First-principles data

Ge2ClF3 (C222_1) | r²SCAN+rVV10 | energy of formation -1.85 eV per atom